1. unmodified WO₃(001) in the monoclinic phase, ordered monolayer of the carboxylic acid C12H24O2 (R-COOH → RCOO* + H*, R = undecyl, H* on a surface anion): rev-vdW-DF2 (remark: not checked against measurements; a small difference, which magnifies errors; at one density or more, protons moved, so the layer isn't quite the equation's product) ΔE_rxn per additional molecule for a coverage change from 1.84 to 3.69 nm⁻² (exothermic if negative) -2.3 eV
2. short-circuited Mo(110)/Pca2_1-Hf₀.₅Zr₀.₅O₂(001)/Mo(110) heterostructure, 8 cation planes thick, ordered alloy, bcc Mo strained to fit the film, abrupt single-domain model, polarization counted from cubic fluorite, with Nb in place of all the outermost cations and 1/2 O added for each outermost cation at its top interface, at the bottom electrode: RPBE on r2SCAN+rVV10 geometries (remark: the same calculation in r2SCAN+rVV10 missed its lab check; includes any change in the interface's bonding) ferroelectric modulation of the electron barrier height (polarisation away from minus towards the electrode) 0.19 eV
3. copper [Fm-3m], decohesion at a (111) layer of rhodium atoms substituting for copper, 4.52 Rh atoms/nm² (1 per 4 primitive surface cells), charge-neutral supercell, cleaved between atomic layers 2.06 Å apart, Rh on the relaxed cleavage surface: r²SCAN q_Bader(Rh) -0.41 e, shortest Rh-Cu interatomic distance 2.527 Å, signed perpendicular distance Δz of Rh above the outermost atom of the host 0.00 Å
4. Ga single atom on pristine 1T-phase HfSe₂ monolayer, free-standing: RPBE on r2SCAN+rVV10 geometries (remark: the same calculation in r2SCAN+rVV10 missed its lab check; may not be converged) penetration transition-state energy vs. free atom 1.62 eV